Computed values

compound, symmetry, theory, remark, result
TaNb3Mn8AlSn3, Pm-3m, r2SCAN, -, maximum on-site magnetic moment 3.44 μB; magnetic polarization J 0.99 T; magnitude of the spin polarization at the Fermi level 34 %; ferromagnetic stabilization energy relative to the lowest competing magnetic order 160 meV per magnetic atom
Ti2VO6, P21/c, r2SCAN+U, the magnetic order is undecided, maximum on-site magnetic moment 0.81 μB; magnetic polarization J 0.13 T; ferromagnetic stabilization energy relative to the lowest competing magnetic order 0.0 meV per magnetic atom